Calculated properties

formula  symmetry  functional  result
Sr3Po2Se  P-3m1  r²SCAN+rVV10  energy above the convex hull 26 meV atom⁻¹; cohesive energy per atom 4.18 eV atom⁻¹; mass density 5.80 g/cm^3; formation energy with SOC -1.872 eV atom⁻¹
UPa₂Rb₂Se₆  No. 12  r²SCAN+rVV10  distance between the nearest protactinium and selenium atoms 2.90 Å; distance between the nearest uranium and selenium atoms 2.95 Å; distance between the nearest rubidium and selenium atoms 3.43 Å